First-principles data

Q: What does r²SCAN give for monoclinic AgRh2La2 (space group P2/m) ((001) plane strained biaxially by -2.4%)?
A: The longest distance from La to its first shell of neighbours is 2.796 Å and the strain normal to the (001) plane is 1.812 %.

Task: estimate the r²SCAN result for double perovskite TaLa2NaO6 (+1% [100] uniaxial strain).
Answer: longest distance from La to its first shell of neighbours 2.833 Å and mean transverse strain -0.321 %

Task: estimate the r²SCAN result for monoclinic La4S2TeSeH4 (space group C2/m) ((001) plane strained biaxially by +1.6%).
Answer: longest distance from La to its first shell of neighbours 2.423 Å and strain normal to the (001) plane -0.792 %

Q: What does r²SCAN give for orthorhombic LaSbS2F2 (space group Pmn21) ((001) plane strained biaxially by +0.75%)?
A: The longest distance from La to its first shell of neighbours is 2.387 Å and the strain normal to the (001) plane is -0.972 %.

Q: What does r²SCAN give for MgLa2 (space group Cmcm) (+1% biaxial strain in the (001) plane)?
A: The longest distance from La to its first shell of neighbours is 4.196 Å and the strain normal to the (001) plane is -0.594 %.

Q: What does HSE give for orthorhombic lanthanum tantalate ((100) plane strained biaxially by +1.5%)?
A: The longest distance from La to its first shell of neighbours is 3.049 Å and the strain normal to the (100) plane is -0.700 %.

Q: What does r²SCAN give for La3YBi4 (space group Cmmm)?
A: The longest distance from La to its first shell of neighbours is 3.346 Å.

Q: What does r²SCAN give for orthorhombic CoYLa (space group Immm) (+0.8% [100] uniaxial strain)?
A: The longest distance from La to its first shell of neighbours is 2.617 Å and the mean transverse strain is -0.206 %.

Task: estimate the HSE result for Ba2LaTaO6 (space group C2/m) (at 5 GPa).
Answer: longest distance from La to its first shell of neighbours 2.360 Å and change in volume -3.477 %

Q: What does r²SCAN give for orthorhombic lanthanum diselenide (space group Immm)?
A: The longest distance from La to its first shell of neighbours is 3.259 Å.

Q: What does r²SCAN give for orthorhombic LaGe5 (space group Immm)?
A: The longest distance from La to its first shell of neighbours is 3.523 Å.

Task: estimate the r²SCAN result for monoclinic La2Y2PSbBi2 (space group P2/m) ((100) plane strained biaxially by -2.4%).
Answer: longest distance from La to its first shell of neighbours 3.247 Å and strain normal to the (100) plane 2.183 %

Task: estimate the r²SCAN result for monoclinic Ag2La2O5 (space group C2/m) ((100) plane strained biaxially by -4.5%).
Answer: longest distance from La to its first shell of neighbours 2.735 Å and strain normal to the (100) plane 4.339 %

Q: What does r²SCAN give for orthorhombic In3CuLa4 (space group Pmm2)?
A: The longest distance from La to its first shell of neighbours is 3.989 Å.

Task: estimate the r²SCAN result for monoclinic LaBa3O4 (space group C2/m) ((001) plane strained biaxially by -1.5%).
Answer: longest distance from La to its first shell of neighbours 2.511 Å and strain normal to the (001) plane 1.140 %

Q: What does HSE give for monoclinic ThLaN2I (space group P21/m) (at p = 3 GPa)?
A: The longest distance from La to its first shell of neighbours is 2.481 Å and the change in volume is -5.797 %.

Task: estimate the r²SCAN result for orthorhombic LaYO3 (space group Pnma) (at 6 GPa).
Answer: longest distance from La to its first shell of neighbours 2.766 Å and change in volume -3.781 %

Task: estimate the r²SCAN result for La2Ag4ZnIn3 (space group Amm2).
Answer: longest distance from La to its first shell of neighbours 4.226 Å

Q: What does r²SCAN give for monoclinic AcLaLi4K2As4 (space group C2/m) ((001) plane strained biaxially by +0.5%)?
A: The longest distance from La to its first shell of neighbours is 3.406 Å and the strain normal to the (001) plane is -0.232 %.